When the reaction Si-O + HCl → Si-Cl + H-O of one molecule with one Si-O bond in hydrogen-free silicon oxycarbide glass with 9 atomic percent carbon (simulated as Si₄₂C₁₀O₆₄) (representative scissile bond of 1.63 Å, attacked Si center 4-fold coordinated by O, departing O 2-fold by Si with a bond angle of 134°) is calculated with transition-state theory on r²SCAN+rVV10 (remark: not checked against measurements; the glass is a bond-switching model; may be several orders of magnitude too high; rough, as the saddle's unstable mode wasn't resolved; the attacked bond doesn't fully break; no tunnelling or back reaction), the log10 of the first-order rate constant in s⁻¹ at 25 °C for a molecule adjacent to the bond is -0.1 and the log10 per-bond rate (s⁻¹, equilibrated with 1 bar of gas, 25 °C) is -24.7.
When the gas-phase dissociation SnMe(NMe2) → Sn(NMe2) + CH3 is calculated with CCSD(T)//ωB97X-D3(BJ) (remark: not checked against measurements), the bond dissociation energy at 0 K is 2.46 eV.
We ran ωB97M-V/SMD//B3LYP-D4 on the intermediate in the aqueous cleavage of the Si-H bond of Si(SiH3)(OH)2-H (a cluster model of silicon) by HF (3 further explicit waters, etchant at 1 mol/L, associative path; at this point: adduct) and found that its Wiberg bond order between the central Si and the leaving H is 0.85, its IAO atomic charge at the Si centre is 1.28 e, its IAO partial charge of the leaving hydrogen atom is -0.23 e and its Si–F Wiberg index for the newly created bond is 0.42.
We ran r²SCAN+rVV10 on the etch step ClF3(g) → ClF2 (near the surface, with no covalent bond to it) + F (on 1 C), where the ClF2 is held as an anion (ClF3 breaking its Cl-F bond) on free sheet of graphene (1.30 nm² cell) and found that its vibrational zero-point correction to ΔE‡, relative to the first structure on the path is -0.03 eV, its zero-point correction to the apparent activation barrier, measured from the separated reactants is -0.07 eV and its zero-point correction to ΔEr, infinitely separated reactants to product is -0.02 eV.
When N on O's site next to a vacancy of O in beta-Ga2O3 (space group C2/m) (charge 0, spin 1/2, on the O site with 3 Ga at a mean 1.91 Å and the O site with 4 Ga at a mean 2.01 Å, about Cs symmetry, nucleus: O with 3 Ga at 1.84 to 1.95 Å, 3.25 Å from the atom with the most spin, mean of 2 alike) is calculated with HSE06 (remark: this charge is never the stable one), the integrated p spin density inside the atomic PAW sphere is 0.008 electrons.
When vacancy-assisted tantalum migration in HfN (space group #225) (on the Hf sublattice, in a pair with one Hf vacancy) is calculated with optB86b-vdW on r²SCAN geometries (remark: the same calculation in r2SCAN missed its lab check), the Ea for diffusion at constant cv is 4.59 eV.
We ran RPBE on r²SCAN+rVV10 geometries on an orthorhombic (Pca2_1) Hf₀.₅Zr₀.₅O₂(001) ferroelectric capacitor with Ti-terminated TiN(111) electrodes at zero bias (8 cation planes thick, ordered alloy, rock-salt TiN strained to fit the film, abrupt single-domain model, polarization counted from cubic fluorite, with 1/2 F added for each outermost cation at its top interface, at the bottom electrode) (remark: the same calculation in r2SCAN+rVV10 missed its lab check; sensitive to spin; includes any change in the interface's bonding) and found that its n-type Schottky barrier for P away from the electrode relative to P toward it is 0.35 eV.
When CuSe (space group Cmcm) (r2SCAN structure, axes a < b < c) is calculated with HSE06 + Boltzmann transport with a constant mean free path (remark: the same calculation in r2SCAN missed its lab check; a component's sign depends on the scattering that is assumed; so anisotropic that a polycrystal's value can lie far from the mean), the ordinary low-field Hall coefficient RH for B ∥ a at 295 K (negative for electrons) is 1.59 ×10⁻¹⁰ m³/C, the low-field ordinary Hall constant at 295 K for a field applied along the b direction (positive if hole-like) is 8.03 ×10⁻¹⁰ m³/C, the low-field ordinary Hall coefficient RH at 295 K for B ∥ c is 7.69 ×10⁻¹⁰ m³/C and the direction-averaged ordinary low-field Hall coefficient RH at 295 K (negative for electrons) is 5.77 ×10⁻¹⁰ m³/C.
When an O atom (bonded to 2 In and 1 Zn; to 3 In and 1 Zn without the defect; 3.89 Å from the defect) at an O vacancy (charge +2; the missing O was bonded to 2 In, 1 Ga and 1 Zn; nearest metals Ga at 2.0 Å, Zn at 2.0 Å, In at 2.2 Å, In at 2.7 Å and In at 2.8 Å) in amorphous InGaZnO4 of low density (5.53 g/cm³) is calculated with r2SCAN (remark: such values missed their lab check; a learned potential made the glass; the sign means little, as η is near 1), the ¹⁷O quadrupolar coupling constant C_Q is -3.44 MHz and the quadrupolar asymmetry parameter ηQ is 0.94.
We ran transition-state theory on r²SCAN+rVV10 on Mo(CO)6 adsorbed on a full inhibitor layer of butanal (bound by butanal → C4H7O* + ½ H2; 4.0 per nm²), less one molecule per cell, on clean (110) surface of tungsten (surface cell area 1.48 nm²) (remark: not checked against measurements; with estimated vibrations) and found that its molecular desorption activation energy from the local Arrhenius slope at 250 °C is 0.86 eV, its lg(A/s⁻¹) for desorption of the undissociated molecule, T = 250 °C is 19.5, its log10(k_des/s⁻¹) for molecular desorption at 150 °C is 9.3, its log10(k_des/s⁻¹) for molecular desorption at 250 °C is 11.3 and its log10(k_des/s⁻¹) for molecular desorption at 350 °C is 12.6.
We ran r2SCAN on F at the coincidence interface of W(001) with TiN(001) (most stable site, one solute atom per 0.80 nm², matched at 8:9 surface cells, rotated by 45°, TiN strained by -0.2% and -0.2%) (remark: an idealized interface, with no sites tried inside the TiN) and found that its shortest F-Ti distance from the solute is 2.11 angstrom, its shortest F-W distance from the solute is 2.26 angstrom, its shortest F-N distance from the solute is 2.54 angstrom, its Bader charge of the F solute is -0.81 e and its site volume of the F solute from Voronoi tessellation is 15.0 Å³.
When a free-standing (100) film of 6 cation layers cut from polar orthorhombic (Pca21) Hf0.5Zr0.5O2 (polar axis c, Hf and Zr in alternate planes, with 4 H2O taken up on each face per 26 Å² cell) is calculated with one-shot HSE06 on r²SCAN+rVV10 orbitals and geometries (remark: the same calculation in r2SCAN+rVV10 missed its lab check), the surface energy per unit area (mean of both faces, relative to the crystal and free H2O at 0 K) is -0.70 J/m² and the reaction energy per H₂O taken up by the bare film (negative if exothermic) is -0.857 eV.